Calculated properties

[r2SCAN] NbW₃S₈ in P6̄m2, +2% [0001] uniaxial strain, lateral dimensions fixed: density of states within about 0.4 eV of the Fermi level = 0.183 states/eV per atom
[LDA] nickel thiophosphate (NiPS₃) in C2/m (remark: doubtful: the gap is so narrow that the bands may be inverted): hole mass (harmonic mean over directions) = 0.671 m_e
[PBE] TaNbN₂ in P6̄m2, -2.4% (0001) biaxial strain: computed band gap = 0.00 eV
[LDA] HfTiCN in R3m (remark: doubtful: it includes the strain energy of another functional's geometry): formation energy = -1.59 eV/atom
[PBEsol] Tl₄Au₆S₅ in P31m: formation energy = -0.14 eV/atom
[MACE-MPA-0 (machine-learned potential)] BiRu₂AsO₆ in R3, -1% (0001) biaxial strain (remark: doubtful: it relaxed to a cell whose proportions differ from the given one's by over 8%): energy relative to the unstrained cell = 1.257 meV/atom, mean in-plane stress, positive in tension = -1.495 GPa
[PBE] Pr3Ni2Si7 in Amm2: volume = 18.4 Å³/atom
[PBEsol] RbCaInP2 in P-4m2, -2.4% biaxial strain in the (001) plane: lowest optical phonon at the zone centre (negative if imaginary) = 49.08 cm⁻¹
[MACE-MPA-0 (machine-learned potential)] YGa₂ in P6/mmm, +3% [0001] uniaxial strain, lateral dimensions fixed: lowest optical phonon at the zone centre (negative if imaginary) = 27.06 cm⁻¹
[PBE+SOC] hexagonal zinc(II) selenide: computed smallest direct gap = 1.288 eV [experiment: band gap 2.83 eV (wurtzite, 300 K, direct)]
[PBE+U] K₃MgMn₂F₉ in P4/mmm: largest spin moment on one atom = 4.670 μB
[PET-OMat-S (machine-learned potential)] NbSiC₂ in P3m1: elastic constant C44 = 10.24 GPa, Poisson's ratio (Hill average) = 0.389